Crystal & Symmetry & System & Method & Remark & Result \\
\hline
SrZn2Au2Al2 & R-3m & - & PET-OMat-S (machine-learned potential) & - & C$_{11}$ 103.7 GPa; C$_{12}$ 63.42 GPa; C$_{13}$ 39.01 GPa; C$_{33}$ 68.85 GPa; C$_{44}$ -10.91 GPa \\
FeN & F-43m & on the lattice of ZnN & r2SCAN meta-GGA & doubtful: the run may have ended in a false, metastable or unconverged electronic or spin state & C$_{11}$ -406.4 GPa; C$_{12}$ -494.5 GPa \\
trigonal In$_{2}$NiPd & P3m1 & - & PET-OMat-S (machine-learned potential) & - & C$_{11}$ 50.10 GPa; C$_{12}$ 45.03 GPa; C$_{13}$ 58.03 GPa; C$_{33}$ 110.1 GPa; C$_{44}$ -19.44 GPa \\
tetragonal MoSrSe$_{4}$ & I4$_{1}$/amd & - & PET-OMAD-S (machine-learned potential) & - & C$_{11}$ 43.82 GPa; C$_{12}$ 7.90 GPa; C$_{13}$ 16.62 GPa; C$_{33}$ 69.04 GPa; C$_{44}$ 5.79 GPa \\
tetragonal CuUBa$_{2}$O$_{6}$ & I4/m & - & DFT (PBEsol) & doubtful: the cell is unstable against strain in DFT & C$_{11}$ 197.8 GPa; C$_{12}$ 92.79 GPa; C$_{13}$ 81.82 GPa; C$_{33}$ 108.8 GPa; C$_{44}$ -17.48 GPa \\
rhombohedral SnCuO$_{3}$ & R-3 & - & SevenNet-0 (machine-learned potential) & - & C$_{11}$ 207.1 GPa; C$_{12}$ 196.8 GPa; C$_{13}$ 114.2 GPa; C$_{33}$ 180.7 GPa; C$_{44}$ -78.03 GPa \\
tetragonal ZnFe$_{2}$CrN & P4/mmm & - & DFT (PBEsol) & doubtful & C$_{11}$ 381.1 GPa; C$_{12}$ 72.84 GPa; Voigt-Reuss-Hill Poisson ratio ν$_{VRH}$ 0.238; polycrystalline longitudinal elastic wave velocity v$_{l}$ 6.976 km/s \\
Zr3Ru & Pm-3n & - & PET-MAD-S 1.6 (machine-learned potential) & doubtful: the cell is unstable against strain in DFT & C$_{11}$ 145.3 GPa; C$_{12}$ 97.48 GPa; C$_{44}$ -32.16 GPa \\
cubic Cu & Im-3m & at 2 gigapascals & PET-OMat-S (machine-learned potential) & - & C$_{11}$ 145.4 GPa; C$_{12}$ 158.9 GPa; C$_{44}$ 103.2 GPa \\
tetragonal CClAs & I4mm & - & rVV10 & - & C$_{11}$ 5.52 GPa; C$_{12}$ 7.51 GPa; C$_{13}$ 2.29 GPa; C$_{33}$ 17.91 GPa; C$_{44}$ -2.11 GPa \\
PtNi3Al4 & Im-3m & - & EAM (force field) & - & C$_{11}$ 105.7 GPa; C$_{12}$ 116.7 GPa; C$_{44}$ 60.49 GPa \\
trigonal LuCu$_{3}$P$_{2}$ & P-3m1 & - & PET-OMat-S (machine-learned potential) & - & C$_{11}$ 210.7 GPa; C$_{12}$ 100.8 GPa; C$_{13}$ 72.19 GPa; C$_{33}$ 135.1 GPa; C$_{44}$ 15.78 GPa \\
Ti2CoPd2Si4 & P-3m1 & on the lattice of Ti2CoNi2Si4 & MACE-MPA-0 (machine-learned potential) & - & C$_{11}$ 283.2 GPa; C$_{12}$ 212.3 GPa; C$_{13}$ 236.6 GPa; C$_{33}$ 286.2 GPa; C$_{44}$ -79.38 GPa \\
rhombohedral ZnPb$_{3}$S$_{4}$ & R-3m & - & PET-MAD-S 1.6 (machine-learned potential) & - & C$_{11}$ 63.90 GPa; C$_{12}$ 72.71 GPa; C$_{13}$ 50.71 GPa; C$_{33}$ 105.2 GPa; C$_{44}$ 27.39 GPa \\
rhombohedral MoRaF$_{6}$ & R-3m & - & DFT (PBEsol) & doubtful: the cell is unstable against strain in DFT & C$_{11}$ 81.43 GPa; C$_{12}$ 48.39 GPa; C$_{13}$ 31.51 GPa; C$_{33}$ 92.04 GPa; C$_{44}$ 0.92 GPa \\
cubic In$_{2}$Ga$_{6}$N & Fm-3m & - & DFT (PBEsol) & - & C$_{11}$ 43.46 GPa; C$_{12}$ 51.87 GPa; C$_{44}$ -2.39 GPa \\
cubic SnPt$_{2}$Mn & Fm-3m & - & PET-OMat-S (machine-learned potential) & doubtful: the cell is unstable against strain in DFT & C$_{11}$ 111.8 GPa; C$_{12}$ 162.5 GPa; C$_{44}$ 52.22 GPa \\
trigonal SbAl$_{4}$BAs$_{6}$ & P3m1 & - & PET-MAD-S 1.6 (machine-learned potential) & - & C$_{11}$ 108.4 GPa; C$_{12}$ 41.18 GPa; C$_{13}$ 35.56 GPa; C$_{33}$ 119.5 GPa; C$_{44}$ -20.29 GPa \\
tetragonal Pb$_{2}$GeSiP$_{4}$ & I-4 & - & PET-OMat-S (machine-learned potential) & - & C$_{11}$ 109.1 GPa; C$_{12}$ 58.89 GPa; C$_{13}$ 39.15 GPa; C$_{33}$ 39.23 GPa; C$_{44}$ 16.89 GPa \\
hexagonal AlScO$_{3}$ & P6$_{3}$/mmc & - & DFT-LDA & doubtful: the cell is unstable against strain in DFT & C$_{11}$ 272.4 GPa; C$_{12}$ 283.5 GPa; C$_{13}$ 79.31 GPa; C$_{33}$ 320.3 GPa; C$_{44}$ 77.68 GPa \\
D1a Cu$_{4}$Ti & - & - & EAM (force field) & - & C$_{11}$ 111.7 GPa; C$_{12}$ 55.50 GPa; C$_{13}$ 55.61 GPa; C$_{33}$ 75.62 GPa; C$_{44}$ 40.83 GPa \\
trigonal TiMoSiC$_{3}$ & P3m1 & - & DFT (PBEsol) & doubtful: the cell is unstable against strain in DFT & C$_{11}$ 315.8 GPa; C$_{12}$ 161.2 GPa; C$_{13}$ 127.6 GPa; C$_{33}$ 386.8 GPa; C$_{44}$ -19.41 GPa \\
Li3AgAl4O8 & R-3m & - & r2SCAN meta-GGA & doubtful: the cell is unstable against strain in DFT & C$_{11}$ 298.0 GPa; C$_{12}$ 79.17 GPa; C$_{13}$ 41.69 GPa; C$_{33}$ 436.6 GPa; C$_{44}$ -12.90 GPa \\
rocksalt BiU & - & - & SevenNet-l3i5 (machine-learned potential) & - & C$_{11}$ 156.1 GPa; C$_{12}$ -1.90 GPa; C$_{44}$ -2.45 GPa \\